Computed values

crystal & system & method & remark & thermodynamic energy threshold E$_{thr}$ at 0 K [eV] \\
\hline
the gas-phase dissociative electron attachment e⁻ + CoS2 → CoS + S⁻ & - & B2GP-PLYP-D3(BJ)//ωB97X-D3(BJ) & not checked against measurements; a ground state's spin is unsure & 0.55 \\
gas-phase dissociative electron attachment e⁻ + Ru(allyl)Br(CO)3 → Ru(allyl)Br(CO)2⁻ + CO & - & B2GP-PLYP-D3(BJ)//ωB97X-D3(BJ) & not checked against measurements & -0.45 \\
electron-induced dipolar dissociation of gaseous MoCl(CO) into Cl⁻ and Mo(CO)⁺ & - & B2GP-PLYP-D3(BJ)//ωB97X-D3(BJ) & not checked against measurements & 7.59 \\
dissociative electron capture by gaseous WCl$_{5}$(NCO) to give WCl$_{4}$(NCO) + Cl⁻ & - & ωB97M-V//ωB97X-D3(BJ) & not checked against measurements; far from the other functionals & -1.63 \\
F⁻ + ScCl2⁺ ion-pair channel of gas-phase ScFCl2 under electron impact & - & CCSD(T)//ωB97X-D3(BJ) & not checked against measurements & 10.65 \\
gas-phase dissociative electron attachment e⁻ + In(OMe) → In + OCH3⁻ & - & ωB97M-V//ωB97X-D3(BJ) & not checked against measurements & 1.89 \\
electron-induced dipolar dissociation of gaseous SeO$_{2}$F$_{2}$ into O⁻ and SeOF$_{2}$⁺ & - & B2GP-PLYP-D3(BJ)//ωB97X-D3(BJ) & not checked against measurements & 12.64 \\
dissociative ionization of gas-phase InH$_{3}$(C$_{2}$H$_{4}$) by electron impact to give InH$_{2}$(C$_{2}$H$_{4}$)⁺ + H + 2e⁻ & - & CCSD(T)//ωB97X-D3(BJ) & not checked against measurements & 9.13 \\
electron-attachment-induced dissociation of gaseous CF$_{3}$OCH$_{3}$ into H and isomerized CF$_{3}$OCH$_{2}$⁻ & parent molecule: methyl trifluoromethyl ether & r²SCAN-D4//ωB97X-D3(BJ) & not checked against measurements & 1.99 \\
the gas-phase dissociative ionization e⁻ + ZrMeF3 → ZrMeF2⁺ + F + 2 e⁻ & - & PBE0-D3(BJ)//ωB97X-D3(BJ) & not checked against measurements & 13.96 \\
the gas-phase ion-pair formation e⁻ + NH2Br → NH2⁺ + Br⁻ + e⁻ & - & B2GP-PLYP-D3(BJ)//ωB97X-D3(BJ) & not checked against measurements & 9.88 \\
gas-phase dissociative ionization e⁻ + SnCl2(NMe2) → SnCl(NMe2)⁺ + Cl + 2 e⁻ & - & PBE0-D3(BJ)//ωB97X-D3(BJ) & not checked against measurements; a structure keeps a stray imaginary mode & 10.05 \\